{"formula": "amorphous SiO2 with 4.1 OH per nm²", "case": "band of the Si-O stretch of O bonded to Hf and Si (mixed with the antisymmetric Hf-O stretch of O bonded to Hf and Si; the lower in wavenumber of 2 such; one mode per cell) at the reacting site before the step (O)2HfCl2* + H2O → (O)2HfCl(OH)* + HCl (earlier: HfCl4 binds at O-H and loses Cl as HCl, then the grafted group loses Cl as HCl to another O-H), 1.5 nm² cell", "xc": "rev-vdW-DF2", "remark": "such values missed their lab check in r2SCAN+rVV10; one small patch, and a learned potential made the glass", "harmonic wavenumber [cm-1]": 981}